Calculated properties

Within transition-state theory on optB88-vdW//r²SCAN+rVV10, tetrakis(ethylmethylamido)hafnium adsorbed on a full inhibitor layer of acetylacetone (enol) (bound by Hacac → C5H7O2* + ½ H2; 2.7 per nm²), less one molecule per cell, on clean tungsten (110) surface (1.48 nm² slab cell, gas phase at 10 Pa) (remark: not checked against measurements; with estimated vibrations) is found to have a log10 of the equilibrium fractional coverage by the intact molecule, ignoring reactions (250 °C) of -5.6.

Within transition-state theory on HSE06-D3(BJ)//r²SCAN+rVV10, (1-ethyl-1,4-cyclohexadiene)(ethylbenzene)ruthenium adsorbed on amorphous HfO₂ surface with an OH density of 6.7 nm⁻² (1.19 nm² slab cell, gas phase at 10 Pa) (remark: not checked against measurements; crowded by its periodic images; one patch of a glass that a learned potential made) is found to have a log10 of the equilibrium fractional coverage by the intact molecule, ignoring reactions (250 °C) of -0.3.

PCl3 adsorbed on amorphous Al₂O₃ surface with an OH density of 7.2 nm⁻² (1.11 nm² slab cell, gas phase at 10 Pa) was studied in transition-state theory on rev-vdW-DF2//r²SCAN+rVV10 (remark: not checked against measurements; includes a surface proton's move; one patch of a glass that a learned potential made; the slab has a lower form), where its log10 of the equilibrium fractional coverage by the intact molecule, ignoring reactions (250 °C) equals -7.3.

Within transition-state theory on r²SCAN+rVV10, NH3 adsorbed on a full inhibitor layer of aniline (bound by aniline → C6H6N* + ½ H2; 5.4 per nm²) on clean copper (111) surface (1.48 nm² slab cell, gas phase at 10 Pa) (remark: this method missed its lab check on layers' densities and losses; the reference surface relaxed to a lower form) is found to have a log10 of the equilibrium fractional coverage by the intact molecule, ignoring reactions (250 °C) of -11.1.

MoO2Cl2 adsorbed on a full inhibitor layer of butylphosphonic acid (bound by BuPO3H2 + OH* → PC4H10O3* + H2O; 3.4 per nm²) on OH-terminated a-MoO₃ (4.1 OH/nm²) as a model for molybdenum native oxide (1.46 nm² slab cell, gas phase at 10 Pa) was studied in transition-state theory on HSE06-D3(BJ)//r²SCAN+rVV10 (remark: not checked against measurements; one patch of a glass that a learned potential made; with estimated vibrations), where its log10 of the equilibrium fractional coverage by the intact molecule, ignoring reactions (400 °C) equals -8.9.

Within transition-state theory on r²SCAN+rVV10, trihydrido(trimethylamine)aluminium adsorbed on methylated a-SiO₂ slab modeling SiOCH, bearing 2.8 Si-CH₃ groups and 1.4 OH groups per nm² (1.45 nm² slab cell, gas phase at 10 Pa) (remark: not checked against measurements; one patch of a glass that a learned potential made; the slab may have a lower form) is found to have a log10 of the equilibrium fractional coverage by the intact molecule, ignoring reactions (250 °C) of -5.7.

Within transition-state theory on optB88-vdW//r²SCAN+rVV10, bis(cyclopentadienyl)dimethylhafnium adsorbed on amorphous Si₃N₄ with 4.3×10¹⁴ cm⁻² NH₂ and 4.3×10¹⁴ cm⁻² NH (1.16 nm² slab cell, gas phase at 10 Pa) (remark: not checked against measurements; one patch of a glass that a learned potential made; the slab has a lower form) is found to have a log10 of the equilibrium fractional coverage by the intact molecule, ignoring reactions (250 °C) of -5.2.

Mo(CO)6 adsorbed on a full inhibitor layer of butyl(dimethylamino)dimethylsilane (bound by SiMe2(nBu)(NMe2) → SiC8H20N* + ½ H2; 2.0 per nm²) on bare Mo(110) (1.54 nm² cell, gas at 10 Pa) was studied in transition-state theory on optB88-vdW//r²SCAN+rVV10 (remark: not checked against measurements; with estimated vibrations), where its log10 of the equilibrium fractional coverage by the intact molecule, ignoring reactions (250 °C) equals -6.8.

Within transition-state theory on optB88-vdW//r²SCAN+rVV10, isopropoxodimethylaluminium adsorbed on clean TiN (100) facet (1.16 nm² slab cell, gas phase at 10 Pa) (remark: not checked against measurements) is found to have a log10 of the equilibrium fractional coverage by the intact molecule, ignoring reactions (250 °C) of 0.0.

Bis(cyclopentadienyl)dihydridomolybdenum adsorbed on bare C54-phase TiSi₂(001) (1.57 nm² slab cell, gas phase at 10 Pa) was studied in transition-state theory on r²SCAN+rVV10 (remark: not checked against measurements; the adsorbed molecule has a nearly broken bond; the slab has a lower form), where its log10 of the equilibrium fractional coverage by the intact molecule, ignoring reactions (250 °C) equals 0.0.

Within transition-state theory on r²SCAN+rVV10, MoO2Cl2 adsorbed on a full inhibitor layer of aniline (bound by aniline → aniline*; 1.8 per nm²), less one molecule per cell, on clean platinum (111) surface (1.67 nm² slab cell, gas phase at 10 Pa) (remark: not checked against measurements; with estimated vibrations) is found to have a log10 of the equilibrium fractional coverage by the intact molecule, ignoring reactions (400 °C) of 0.0.

PCl3 adsorbed on Si0.5Ge0.5(100)-(2×1), with one Cl on each dimer atom (1.22 nm² cell, gas at 10 Pa) was studied in transition-state theory on r²SCAN+rVV10 (remark: not checked against measurements; one random arrangement of the alloy), where its log10 of the equilibrium fractional coverage by the intact molecule, ignoring reactions (250 °C) equals -9.7.

Tetrakis(ethylmethylamido)hafnium adsorbed on a full inhibitor layer of bis(dimethylamino)dimethylsilane (bound by SiMe2(NMe2)2 → SiC6H17N2* + ½ H2; 1.9 per nm²), less one molecule per cell, on clean ruthenium (0001) surface (1.57 nm² slab cell, gas phase at 10 Pa) was studied in transition-state theory on rev-vdW-DF2//r²SCAN+rVV10 (remark: not checked against measurements; with estimated vibrations), where its log10 of the equilibrium fractional coverage by the intact molecule, ignoring reactions (250 °C) equals -6.1.

Butanethiol adsorbed on La₂O₃(0001) (hexagonal, hydroxylated, 10.0 OH/nm²) (1.20 nm² slab cell, gas phase at 10 Pa) was studied in transition-state theory on ωB97M-V//r²SCAN+rVV10 (remark: not checked against measurements; includes a rearrangement of the surface; the slab has a lower form; the surface has many forms, and lower ones may exist), where its log10 of the equilibrium fractional coverage by the intact molecule, ignoring reactions (250 °C) equals -6.8.

Butanethiol adsorbed on a-Si₂N₂O with mixed termination (1.7 NH₂ + 3.4 OH + 3.4 NH per nm²) (1.18 nm² slab cell, gas phase at 10 Pa) was studied in transition-state theory on rev-vdW-DF2//r²SCAN+rVV10 (remark: not checked against measurements; one patch of a glass that a learned potential made; the slab has a lower form), where its log10 of the equilibrium fractional coverage by the intact molecule, ignoring reactions (250 °C) equals -7.2.

Within transition-state theory on rev-vdW-DF2//r²SCAN+rVV10, H2 adsorbed on amorphous TiO2 with 4.1 OH per nm², carrying the product of O-H* + MoF6 → O-MoF5* + HF (with that O pulled off the surface in the product's settled form) (1.46 nm² cell, gas at 10 Pa) (remark: not checked against measurements; one patch of a glass that a learned potential made; the precursor's own reaction is doubtful; the reference surface relaxed to a lower form) is found to have a log10 of the equilibrium fractional coverage by the intact molecule, ignoring reactions (250 °C) of -6.9.